With HSE12s, we obtain for NiRhMg₄ in No. 97 a lowest zone-center optical phonon frequency (negative if imaginary) of 99.88 cm-1. With DFT (PBEsol), we obtain for AlSc₂La₂N₅ in No. 160 a lowest zone-center optical phonon frequency (negative if imaginary) of -202.8 cm-1. With r2SCAN meta-GGA, we obtain for AgCsPo in No. 129 (biaxially strained by +3% in the (001) plane, cell otherwise fixed) a lowest zone-center optical phonon frequency (negative if imaginary) of 23.13 cm-1. With SevenNet-l3i5 (machine-learned potential), we obtain for SnGe₂O₆ in No. 162 a lowest zone-center optical phonon frequency (negative if imaginary) of 159.1 cm-1.